| formula | system | method | remark | result |
|---|---|---|---|---|
| freestanding ZrO₂ membrane with (110) faces and 6 cation layers, derived from the tetragonal P42/nmc polymorph | indexed on a 3.6 × 3.6 × 5.2 Å cell, with 1 H2O taken up on each face per 26 Å² cell | r2SCAN on r2SCAN+rVV10 geometries | the same calculation in r2SCAN+rVV10 missed its lab check; the bare film is only metastable; it may have no barrier to the lower form; only metastable | [E(slab + n H₂O) − E(bare slab) − n E(H₂O)]/n -1.795 eV |
| freestanding HfO₂ membrane with (001) faces and 6 cation layers, derived from the tetragonal P42/nmc polymorph | indexed on a 3.6 × 3.6 × 5.2 Å cell, with 2 × (O replaced by NH) on each face per 25 Å² cell | PBEsol on r2SCAN+rVV10 geometries | not checked against measurements; the bare film is only metastable; it may have no barrier to the lower form; only metastable | substitution energy relative to the clean slab, per O replaced by NH, with NH₃ as reactant and H₂O as by-product (negative if exothermic) 1.037 eV |
| slab model of the orthorhombic Pca21 Hf₀.₅Zr₀.₅O₂ (011) surface (free-standing, 8 cation layers) | polar axis c, Hf and Zr in alternate planes, with 1 × (O replaced by N on the positive face and O replaced by F on the negative face) per 37 Å² cell | r2SCAN+rVV10 | not checked against measurements; the bare film is only metastable | energy change from the bare film (per pair of charges put on the faces, taking up HF and NH3 and giving off H2O, negative if favorable) 0.012 eV; change in ionization potential relative to the bare film (from the bulk VBM, averaged over both surfaces) 0.22 eV |
| freestanding Al₂O₃ thin film with (001) surfaces and 6 cation layers derived from the bulk θ structure (C2/m) | indexed on a 11.8 × 2.9 × 5.6 Å cell, 2×1 cell, with 1 H2O taken up on each face per 34 Å² cell | r2SCAN on r2SCAN+rVV10 geometries | the same calculation in r2SCAN+rVV10 missed its lab check | [E(slab + n H₂O) − E(bare slab) − n E(H₂O)]/n -2.652 eV |
| 6-cation-layer free-standing (0001) slab of hexagonal wurtzite ZnO (P63mc) | 2×2 cell, with 1 × (Cl⁻ added on the positive face and H⁺ added on the negative face) per 36 Å² cell | r2SCAN on r2SCAN+rVV10 geometries | not checked against measurements; unsure, as the film's gap is nearly or fully closed in r2SCAN+rVV10; includes the effect of the field from its faces' net charge; the bare film is only metastable | HCl adsorption energy per pair of charges placed on the faces, relative to the clean slab (negative if exothermic) -4.608 eV |